Simulation summary

Task: estimate the r2SCAN shifted to the HSE06 gap result for AcGaIrO6 in No. 149.
Answer: ordinary index n_o at 589 nm (E ⊥ c) 3.11 and refractive index along the c axis at 589 nm 2.68

Task: estimate the r²SCAN result for Cs2Zn(SO4)2·6H2O in P21/c.
Answer: first-neighbor distance r(H–O) 0.98 angstrom, first-neighbor distance r(S–O) 1.48 angstrom, first-neighbor distance r(Zn–O) 2.05 angstrom and first-neighbor distance r(Cs–O) 3.06 angstrom

Q: What does r2SCAN+rVV10 give for C14H12N2O4Pb in No. 2?
A: The E_form is -0.32 eV per atom.

Q: What does r2SCAN+rVV10 give for C7H5ClO3 in No. 14?
A: The average Bader volume of C is 9.1 Å3, the average Bader volume of H is 4.3 Å3, the average Bader volume of O is 16.6 Å3 and the average Bader volume of Cl is 28.7 Å3.

Task: estimate the r²SCAN result for Ba3In4Ge4 in Immm (remark: elastically unstable).
Answer: single-crystal elastic constant C11 65.0 GPa, single-crystal elastic constant C12 37.4 GPa, single-crystal elastic constant C13 28.0 GPa, single-crystal elastic constant C22 59.4 GPa, single-crystal elastic constant C23 25.0 GPa and single-crystal elastic constant C33 73.6 GPa

Q: What does r²SCAN give for filled skutterudite CeFe4P12 in Im-3?
A: The density-of-states mass of conduction electrons is 28 mₑ, the conduction-band effective DOS at room temperature is 3.7e+21 per cm³, the spacing of the two lowest CBs is 0.00 eV, the m_h is 0.85 mₑ, the hole DOS effective mass is 0.91 mₑ and the effective density of states in the valence band at room temperature is 2.2e+19 per cm³.

Q: What does HSE06 give for BaB2Te2S6 in No. 2?
A: The theoretical minimum direct band gap is 1.32 eV, the theoretical band-gap energy (incl. SOC) is 1.27 eV and the theoretical direct gap E_g,dir with spin-orbit coupling included is 1.35 eV.

Task: estimate the r2SCAN + spin-orbit coupling result for C17H11ClO2 in No. 4.
Answer: energy separation of the spin-split valence bands 1 meV and spin splitting Δ_CB 0.00 meV